1. HfPt2Au (I4/mmm), (001) biaxial strain, ε = +0.5%: PET-MAD-S 1.6 (machine-learned potential) (remark: without LO-TO splitting) highest zone-center phonon frequency 144 cm⁻¹
2. W3Zn2CdIn6 (Fmmm): PET-OMAD-S (machine-learned potential) bulk modulus 136 GPa
3. chalcopyrite CdSnAs2, (100) biaxial strain, ε = -0.5%: HSE06 theoretical band gap 0.3 eV [experimental value: unstrained CdSnAs2 (chalcopyrite, I-42d): band gap = 0.26 eV (0 K)]
4. CsNa2P (R-3m): PBEsol volume 32 Å³ per atom
5. Mg3PbSe4 (I-42m): r2SCAN (remark: without LO-TO splitting) highest zone-center phonon frequency 289 cm⁻¹
6. SrMg5P4 (P-3m1): optB88-vdW bulk modulus 60 GPa
7. Ga3AlAs3Sb (R3m): LDA shear modulus (Hill average) 39.39 GPa, Young's modulus (Hill average) 98.92 GPa, elastic constant C11 125.4 GPa, elastic constant C12 43.50 GPa, elastic constant C13 33.17 GPa, elastic constant C33 136.7 GPa
8. Rb2Zn2OS2 (C2/m): GAM volume 23 Å³ per atom
9. ordered K0.25Rb0.75SrBi (I4mm), (001) biaxial strain, ε = +2.4%: HSE06 theoretical band gap 1.1 eV
10. ordered Mg1.75Zn0.25Si (P-43m): HSE06 lowest optical phonon at the zone centre (negative if imaginary) 100.9 cm⁻¹
11. wolframite-type NiMoO4, -3% biaxial (001) strain at constant perpendicular cell length: PBEsol+DMFT (remark: not the ground state) largest lasting moment of a d shell in the paramagnet 1.796 μB, largest instantaneous moment of a d shell 1.860 μB
12. ordered NbW0.5Mo0.5 (C2/m): SG4 volume 16 Å³ per atom